Simulation summary

With DFT (PBE), we obtain for Co2Si (space group Fm-3m) (collinear AFM, moments changing sign from one (110) plane to the next) a magnetization M of 0.00 μ_B/atom. With r2SCAN meta-GGA, we obtain for MnSO4 (space group F-43m) (under an applied pressure of 1.5 GPa) a magnetization M of 0.83 μ_B/atom. Calculations on RuCo3Si4 (space group R3) (shear strain of +4.5% between the [0001] and [1-100] directions) with DFT (PBE) yield a magnetization M of 0.07 μ_B/atom. With LAK, we obtain for NiPd (space group R-3m) a magnetization M of 0.55 μ_B/atom. Calculations on Ca2CoNi6P4 (space group Pmn21) with DFT (PBE) yield a magnetization M of 0.00 μ_B/atom. With HSE06 hybrid DFT, we obtain for Mn2NiO3 (space group P-3m1) a magnetization M of 2.00 μ_B/atom. Calculations on LiMnRhF6 (space group P42nm) with r2SCAN meta-GGA yield a magnetization M of 0.56 μ_B/atom. Calculations on MnNiP (space group P-62m) with DFT (PBEsol) yield a magnetization M of 0.74 μ_B/atom.